DFT results

We ran r2SCAN+D3(BJ) on Sr2ZnCd3Al2Si2 (C2) and found that its DOS within ~0.4 eV of E<sub>F</sub> is 0.227 states/eV per atom. When MoTi (Pm-3m) is calculated with r²SCAN, the calculated band-gap energy is 0.00 eV. We ran r²SCAN on Mn2GeSe4 (Cmmm) (remark: not the ground state) and found that its ρ is 5.421 g cm⁻³, its mean nearest-neighbor separation is 2.606 Å, its length of lattice vector a is 7.714 Å, its b lattice parameter is 10.67 Å, its length of lattice vector c is 3.708 Å and its ⟨d⟩ from the Ge site to its 6 NNs is 2.587 Å. In experiments on Mn2GeSe4 (orthorhombic), the density is 5.062 g/cm³ (X-ray density from lattice parameters). When Ba<sub>5</sub>Sb<sub>2</sub>OSe (P4/mmm) is calculated with AM05, the Debye characteristic temperature from elastic data is 203.6 K. We ran evGW0@PBEsol on K3Ta2SbO9 (P-3m1) and found that its calculated band-gap energy is 5.01 eV. When AuPbAsO<sub>4</sub> (P-1) is calculated with r2SCAN+rVV10, the formation energy per atom is -1.15 eV/atom. We ran HSE on Mg<sub>2</sub>Sc<sub>2</sub>Ni (I4/mmm) and found that its average volume per atom is 20.1 A^3/atom. We ran GGA-PBEsol on V<sub>6</sub>Nb (R-3) (lattice parameters set to Ta<sub>6</sub>Nb values) and found that its DOS within ~0.2 eV of E<sub>F</sub> is 1.972 states/eV per atom.